formula  symmetry  case  theory  result
SnSi4CGe4  I-4m2  neutral Sn interstitial, 50-atom cell  DFT-HSE06  density of electronic states g(E) within roughly 0.4 eV on either side of the Fermi level 0.153 states/eV per atom
La6AuGa  C2/m  Ge substituting for Ga, 1 in 4  DFT-HSE06  substitution energy -0.48 eV